near-interface Si dangling bond (back bonds: 2 Si, 1 O) in SiO2 on Si(001), 1.2 Å into the Si from interface 1, total charge 0, reaction: Si• + HF → Si-F + H / r²SCAN (remark: one path at one site in one model; not checked against measurements) / E(separated products) − E(separated reactants) -0.32 eV